{"compound": "hexagonal Sc3Zr3IrTe2", "space_group": "P-62m", "method": "DFT-r2SCAN", "D(EF) [per eV per atom]": 0.68}
{"compound": "cubic ScPtZnAl", "space_group": "F-43m", "method": "DFT-r2SCAN", "D(EF) [per eV per atom]": 0.39}
{"compound": "Ca4RhZn", "space_group": "C2/c", "method": "DFT-r2SCAN", "D(EF) [per eV per atom]": 0.58}
{"compound": "orthorhombic Ag5Sn3", "space_group": "Cmcm", "method": "DFT-r2SCAN", "D(EF) [per eV per atom]": 0.37}
{"compound": "tetragonal Pd8Si", "space_group": "I4/mmm", "method": "DFT-r2SCAN", "D(EF) [per eV per atom]": 1.11}
{"compound": "rhombohedral NiPt", "space_group": "R-3m", "method": "DFT-r2SCAN", "D(EF) [per eV per atom]": 0.61}
{"compound": "La3Sn2", "space_group": "P4/mbm", "method": "DFT-r2SCAN", "D(EF) [per eV per atom]": 0.45}
{"compound": "orthorhombic BaCu2Zn3", "space_group": "Cmcm", "method": "DFT-r2SCAN", "D(EF) [per eV per atom]": 0.48}
{"compound": "tetragonal Sc2IrZn", "space_group": "P4/mmm", "method": "DFT-r2SCAN", "D(EF) [per eV per atom]": 0.39}
{"compound": "hexagonal YTi3", "space_group": "P63/mmc", "method": "DFT-r2SCAN", "D(EF) [per eV per atom]": 0.90}
{"compound": "tetragonal Ni3Pd", "space_group": "I4/mmm", "method": "DFT-r2SCAN", "D(EF) [per eV per atom]": 1.25}
{"compound": "TbB6", "space_group": "Pm-3m", "method": "DFT-r2SCAN", "D(EF) [per eV per atom]": 0.11}